Calculated properties

crystal & symmetry & case & functional & remark & result \\
\hline
rhodochrosite (MnCO3) & R-3c & (10-14) surface, ending in O over MnCO & r2SCAN+U & - & surface energy per unit area 0.5 J/m^2 \\
Mg3HgTe4 & P-43m & Li on Mg's site & r2SCAN+rVV10 with HSE06 band edges & - & 0–0 transition energy for electron capture starting from charge state 0 1.61 eV; reorganisation energy λ for electron capture by a centre of charge 0 0.46 eV; avg. phonon energy (e⁻ capture at q = 0) 22 meV; Huang–Rhys factor (lower bound) for electron capture in the 0 charge state 20.9; classical NMP barrier (e⁻ capture, initial charge state 0) 0.71 eV; PL peak position for radiative electron capture by the 0 charge state 1.15 eV \\
Ba$_{2}$HfTe$_{2}$S$_{2}$(210) surface & I4/mmm & Ba$_{2}$HfTe$_{2}$S$_{2}$-terminated, with Ba$_{2}$HfTe$_{2}$S$_{2}$ beneath, from the bulk band edges & hybrid DFT (HSE06) & - & valence band maximum below the vacuum level 5.0 eV \\
cubic SrTiO3 & Pm-3m & (100) surface, ending in half a plane of TiO2 over SrO & DFT (r2SCAN) & - & surface energy per unit area 1.4 J/m^2 \\
Zn$_{2}$YLaAs$_{2}$O$_{2}$ & P4mm & self-trapped hole (STH) & DFT (r2SCAN) & no self-trapped carrier was found & polaron stabilization energy 0.00 eV \\
Ru$_{5}$Si$_{3}$(010) surface & Pbam & terminated by half a layer of RuSi, with Ru beneath & DFT (r2SCAN) & - & shift of the outer Ru atoms toward the vacuum, relative to the slab midplane -0.21 Å; shift of the outer Si atoms toward the vacuum, relative to the slab midplane -0.14 Å \\
Ca$_{3}$InN$_{3}$(010) surface & Cmcm & Ca-terminated, with Ca$_{2}$N$_{3}$ beneath & DFT (r2SCAN) & - & azimuthally averaged tensile surface stress 1.7 N/m \\
α-magnesium sulphate(111) surface & - & terminated by half a layer of Mg, with O, 2 O, S and MgO beneath, from the bulk band edges & hybrid DFT (HSE06) & - & electron affinity χ 1.5 eV \\
Sr5Rh14B10 & Fmmm & (001) surface, ending in half a plane of Rh over Sr & DFT (r2SCAN) & - & vacuum work function 3.2 eV \\
Ba$_{3}$(VO)$_{2}$(PO$_{4}$)$_{4}$ & P$\bar{1}$ & native barium interstitial & r2SCAN with HSE06 band edges & further charges may be stable & number of unpaired electrons in the +2 charge state 0.00; number of unpaired electrons in the +1 charge state 1 \\
InGa$_{2}$AlO$_{6}$(100) surface & C2/c & Ga-terminated, with O beneath & DFT (r2SCAN) & - & surface energy per unit area 1.2 J/m^2 \\
Ba$_{2}$CoSi$_{2}$O$_{7}$ & P$\bar{4}$2$_{1}$m & neutral vacancy on the silicon sublattice, Si-rich & r2SCAN+U & - & total magnetic moment change ΔM 0.0 μ_B \\
IrO3 & R-3c & (11-20) surface, ending in 3 O over 2 Ir & DFT (r2SCAN) & - & vacuum work function 6.8 eV \\
Na$_{2}$Cu$_{2}$ZrS$_{4}$(010) surface & C2/m & Na$_{2}$Cu$_{2}$ZrS$_{4}$-terminated, with Na$_{2}$Cu$_{2}$ZrS$_{4}$ beneath, from the bulk band edges & DFT (r2SCAN) & - & valence band maximum below the vacuum level 3.7 eV \\
Ag$_{2}$RhF$_{5}$(001) surface & Cmcm & AgF$_{2}$-terminated, with RhF beneath, from the bulk band edges & DFT (r2SCAN) & - & electron affinity χ 5.7 eV \\
tetragonal barium titanium oxide & - & - & r2SCAN with HSE06 band edges & By its imaginary polar vibration the perfect crystal would distort at 0 K, and these numbers are for the undistorted form & p-type doping limit above the VBM 0.86 eV; n-type doping limit below the CBM -0.92 eV \\
BaPdGe$_{3}$(001) surface & I4mm & terminated by half a layer of Ba, with Ge beneath & DFT (r2SCAN) & - & vacuum work function 2.2 eV \\
Y3Ni4B4C3 & I4/mmm & neutral Ni vacancy, Ni-rich & DFT (r2SCAN) & - & formation energy before geometry optimization 2.35 eV; total magnetic moment change ΔM 0.0 μ_B \\
super-Cmcm indium(III) antimonide(001) surface & - & Sb-terminated, with In beneath & r2SCAN+rVV10 & - & azimuthally averaged tensile surface stress 2.6 N/m \\
Ba$_{3}$NbP$_{3}$O(001) surface & Pnma & Ba$_{3}$P-terminated, with 2 P beneath & r2SCAN+rVV10 & - & azimuthally averaged tensile surface stress 0.6 N/m \\
Sr$_{3}$AlAs$_{3}$ & Cmce & neodymium-for-strontium substitution, site 16g at 0.18 0.19 0.87 & r2SCAN+rVV10 with HSE06 band edges & further charges may be stable & number of unpaired electrons outside 4f shells in charge state +1 0.00; number of unpaired electrons outside 4f shells in charge state 0 1 \\
LaY$_{7}$O$_{12}$ & C2/c & nickel-for-yttrium substitution, site 8f at 0.22 0.25 0.72 & r2SCAN with HSE06 band edges & - & 0–0 transition energy for electron capture starting from charge state 0 3.67 eV; reorganisation energy λ for electron capture by a centre of charge 0 1.27 eV; avg. phonon energy (e⁻ capture at q = 0) 63 meV; Huang–Rhys factor (lower bound) for electron capture in the 0 charge state 20.0; classical NMP barrier (e⁻ capture, initial charge state 0) 1.15 eV; PL peak position for radiative electron capture by the 0 charge state 2.41 eV \\
Ag$_{2}$BeGeSe$_{4}$ & I$\bar{4}$ & fluorine-for-selenium substitution, in the growth that favours it most & r2SCAN with HSE06 band edges & - & defect formation enthalpy with the Fermi energy at midgap 1.97 eV \\
Ag$_{2}$Al$_{2}$SeS$_{3}$ & C2 & neutral vacancy on the sulfur sublattice, site 4c at 0.25 0.27 0.7, S-rich & DFT (r2SCAN) & - & formation energy before geometry optimization 4.44 eV; total magnetic moment change ΔM 0.0 μ_B \\
indium sesquioxide (In$_{2}$O$_{3}$) & - & germanium–vacancy pair moving on the indium sublattice, bixbyite, q = -2 & DFT (r2SCAN) & this method missed its lab check & 3D migration barrier 2.25 eV \\
actinium trichloride (AcCl$_{3}$) & P6$_{3}$/m & sulfur-for-chlorine substitution & r2SCAN+rVV10 with HSE06 band edges & - & number of unpaired electrons in the +3 charge state 0.00; number of unpaired electrons in the +1 charge state 0.00; number of unpaired electrons in the 0 charge state 1; number of unpaired electrons in the -1 charge state 0.00 \\
Ca$_{0.375}$Gd$_{0.625}$TiO$_{3}$ & Pnma & statistically disordered mixed crystal & r2SCAN+U & - & average nearest-neighbor distance d(Gd–O) 2.46 Å; average nearest-neighbor distance d(Ca–O) 2.52 Å \\
Cu2GaBS4 & I-4 & (110) surface, ending in S over CuGa, from the bulk band edges & DFT (r2SCAN) & - & valence band maximum below the vacuum level 5.4 eV \\
La$_{2}$MgPtO$_{6}$ & P2$_{1}$/c & antisite magnesium on the platinum sublattice & r2SCAN with HSE06 band edges & further charges may be stable & number of unpaired electrons in the -1 charge state 1; number of unpaired electrons in the -2 charge state 0.00 \\
vanadia (V$_{2}$O$_{5}$) & C2/m & (001) slab, O-terminated, with V beneath & r2SCAN+rVV10 & - & azimuthally averaged tensile surface stress 0.8 N/m \\
beta-barium hexafluorozirconate & - & hydrogen at an interstitial site & r2SCAN with HSE06 band edges & - & charge-state transition level (+1/-1) referenced to the VBM 6.16 eV; charge-state transition level (+1/-1) under the CBM 2.55 eV \\
ullmannite-type IrSbSe & P2$_{1}$3 & nitrogen-for-selenium substitution & r2SCAN with HSE06 band edges & - & 0–0 transition energy for electron capture starting from charge state 0 1.21 eV; reorganisation energy λ for electron capture by a centre of charge 0 0.50 eV; avg. phonon energy (e⁻ capture at q = 0) 26 meV; Huang–Rhys factor (lower bound) for electron capture in the 0 charge state 19.3; classical NMP barrier (e⁻ capture, initial charge state 0) 0.26 eV; PL peak position for radiative electron capture by the 0 charge state 0.72 eV \\